Calculations on a wurtzite-type Ga0.67Sc0.33N(0001) capacitor with Ni-terminated NiAl(001) electrodes at zero bias (8 cation layers, chemically ordered alloy with zigzag chains of the minority cation, CsCl-structured NiAl strained to fit the film, sharp single-domain model, layers numbered in the direction of the polarization) with r2SCAN+rVV10 (remark: not checked against measurements) yield a mean cation Bader charge in cation plane 1 of 1.68 e, a mean cation Bader charge in cation plane 2 of 1.69 e, a mean cation Bader charge in cation plane 3 of 1.70 e, a mean cation Bader charge in cation plane 4 of 1.70 e, a mean cation Bader charge in cation plane 5 of 1.70 e and a mean cation Bader charge in cation plane 6 of 1.70 e. Calculations on a Pca2_1 Hf0.5Zr0.5O2(111) ferroelectric capacitor with Pt(111) electrodes under short-circuit boundary conditions (6 cation planes thick, ordered alloy, fcc Pt strained to fit the film, abrupt single-domain model, polarization counted from cubic fluorite, polarized from bottom to top, with one O vacancy just under cation plane 3 from the bottom (by its place in the cubic fluorite), on a site that is threefold in the bulk, one per 45 Å², neutral cell, planes counted from the interface that the polarization points away from) with r2SCAN+rVV10 (remark: not checked against measurements; an electrode reconstructed; the defect may be spread over several sites) yield a mean cation Bader charge in cation plane 1 of 2.56 e, a mean cation Bader charge in cation plane 2 of 2.67 e, a mean cation Bader charge in cation plane 3 of 2.67 e, a mean cation Bader charge in cation plane 4 of 2.68 e, a mean cation Bader charge in cation plane 5 of 2.67 e and a mean cation Bader charge in cation plane 6 of 2.58 e. Calculations on a shorted metal-ferroelectric-metal structure of Pca2_1 ZrO2(001) with Cr(110) as top and bottom electrodes (8 metal-cation planes, bcc Cr coherently strained to the film, abrupt and single-domain, polarization relative to the cubic fluorite phase, counting from the interface the polarization points away from) with r2SCAN+rVV10 (remark: not checked against measurements) yield a mean cation Bader charge in cation plane 1 of 2.41 e, a mean cation Bader charge in cation plane 2 of 2.68 e, a mean cation Bader charge in cation plane 3 of 2.68 e, a mean cation Bader charge in cation plane 4 of 2.68 e, a mean cation Bader charge in cation plane 5 of 2.68 e and a mean cation Bader charge in cation plane 6 of 2.68 e. Calculations on a wurtzite-phase Zn0.67Mg0.33O (0001) layer between two grounded Ru (0001) contacts (8 cation planes thick, ordered alloy with zigzag chains of the rarer cation, hcp Ru strained to fit the film, abrupt single-domain model, planes counted from the interface that the polarization points away from) with r2SCAN+rVV10 (remark: not checked against measurements) yield a mean cation Bader charge in cation plane 1 of 1.39 e, a mean cation Bader charge in cation plane 2 of 1.40 e, a mean cation Bader charge in cation plane 3 of 1.41 e, a mean cation Bader charge in cation plane 4 of 1.41 e, a mean cation Bader charge in cation plane 5 of 1.41 e and a mean cation Bader charge in cation plane 6 of 1.41 e. With r2SCAN+rVV10, we obtain for a wurtzite Al0.67Sc0.33N(0001) capacitor with short-circuited Mo(110) electrodes (8 cation planes thick, ordered alloy with zigzag chains of the rarer cation, bcc Mo strained to fit the film, single domain, with Y in place of all the outermost cations at its top interface, polarized away from the top interface, planes counted from the interface that the polarization points away from) (remark: not checked against measurements) a mean cation Bader charge in cation plane 1 of 1.63 e, a mean cation Bader charge in cation plane 2 of 2.17 e, a mean cation Bader charge in cation plane 3 of 2.22 e, a mean cation Bader charge in cation plane 4 of 2.23 e, a mean cation Bader charge in cation plane 5 of 2.22 e and a mean cation Bader charge in cation plane 6 of 2.22 e. Calculations on a shorted metal-ferroelectric-metal structure of Pca2_1 HfO2(001) with W(110) as top and bottom electrodes (8 cation planes thick, bcc W strained to fit the film, abrupt single-domain model, polarization counted from cubic fluorite, polarized from bottom to top, with one O moved from the film's outermost layer into the electrode at the top interface, one per 79 Å², neutral cell, planes counted from the interface that the polarization points away from) with r2SCAN+rVV10 (remark: not checked against measurements) yield a mean cation Bader charge in cation plane 1 of 2.44 e, a mean cation Bader charge in cation plane 2 of 2.65 e, a mean cation Bader charge in cation plane 3 of 2.65 e, a mean cation Bader charge in cation plane 4 of 2.65 e, a mean cation Bader charge in cation plane 5 of 2.66 e and a mean cation Bader charge in cation plane 6 of 2.66 e. Calculations on the Cr(001)/P4mm-BaTiO3(001)/Cr(001) junction in short circuit (16 cation planes thick, ending in TiO2 below and BaO above, bcc Cr strained to fit the film, abrupt single-domain model, polarized away from the top interface, reached by spontaneous reversal from the opposite polarity, planes counted from the interface that the polarization points away from) with r2SCAN+rVV10 (remark: not checked against measurements) yield a mean cation Bader charge in cation plane 1 of 1.45 e, a mean cation Bader charge in cation plane 2 of 2.19 e, a mean cation Bader charge in cation plane 3 of 1.56 e, a mean cation Bader charge in cation plane 4 of 2.24 e, a mean cation Bader charge in cation plane 5 of 1.56 e and a mean cation Bader charge in cation plane 6 of 2.27 e. Calculations on the Cr(001)/P4mm-PbTiO3(001)/Cr(001) junction in short circuit (16 cation planes thick, ending in TiO2 below and PbO above, bcc Cr strained to fit the film, abrupt single-domain model, polarized away from the top interface, planes counted from the interface that the polarization points away from) with r2SCAN+rVV10 (remark: not checked against measurements) yield a mean cation Bader charge in cation plane 1 of 1.28 e, a mean cation Bader charge in cation plane 2 of 2.25 e, a mean cation Bader charge in cation plane 3 of 1.42 e, a mean cation Bader charge in cation plane 4 of 2.27 e, a mean cation Bader charge in cation plane 5 of 1.42 e and a mean cation Bader charge in cation plane 6 of 2.28 e. With r2SCAN+rVV10, we obtain for a shorted capacitor of polar (Pca21) ZrO2 (001) between Si-ended WSi2(001) electrodes (8 cation planes thick, tetragonal WSi2 strained to fit the film, abrupt single-domain model, polarization counted from cubic fluorite, polarized from bottom to top, with one O moved from the film's outermost layer into the electrode at the bottom interface, one per 53 Å², neutral cell, planes counted from the interface that the polarization points away from) (remark: not checked against measurements) a mean cation Bader charge in cation plane 1 of 2.52 e, a mean cation Bader charge in cation plane 2 of 2.68 e, a mean cation Bader charge in cation plane 3 of 2.68 e, a mean cation Bader charge in cation plane 4 of 2.68 e, a mean cation Bader charge in cation plane 5 of 2.68 e and a mean cation Bader charge in cation plane 6 of 2.68 e. Calculations on (001)-oriented polar orthorhombic Hf0.5Zr0.5O2 (space group Pca2_1) between short-circuited zirconium-terminated ZrB2(0001) electrodes (8 cation planes thick, ordered alloy, AlB2-type ZrB2 strained to fit the film, abrupt single-domain model, polarization counted from cubic fluorite, polarized from bottom to top, with one O moved from the film's outermost layer into the electrode at the bottom interface, one per 79 Å², neutral cell, planes counted from the interface that the polarization points away from) with r2SCAN+rVV10 (remark: not checked against measurements; the film became distorted at an interface) yield a mean cation Bader charge in cation plane 1 of 2.11 e, a mean cation Bader charge in cation plane 2 of 2.67 e, a mean cation Bader charge in cation plane 3 of 2.67 e, a mean cation Bader charge in cation plane 4 of 2.67 e, a mean cation Bader charge in cation plane 5 of 2.67 e and a mean cation Bader charge in cation plane 6 of 2.62 e. With r2SCAN+rVV10, we obtain for a shorted metal-ferroelectric-metal structure of Pca2_1 Hf0.5Zr0.5O2(001) with W(110) as top and bottom electrodes (8 cation planes thick, ordered alloy, bcc W strained to fit the film, abrupt single-domain model, polarization counted from cubic fluorite, with Pt in place of the metal of the electrode's first plane at its top interface, polarized toward the top interface, planes counted from the interface that the polarization points away from) (remark: not checked against measurements; an electrode reconstructed) a mean cation Bader charge in cation plane 1 of 2.47 e, a mean cation Bader charge in cation plane 2 of 2.67 e, a mean cation Bader charge in cation plane 3 of 2.67 e, a mean cation Bader charge in cation plane 4 of 2.67 e, a mean cation Bader charge in cation plane 5 of 2.67 e and a mean cation Bader charge in cation plane 6 of 2.67 e.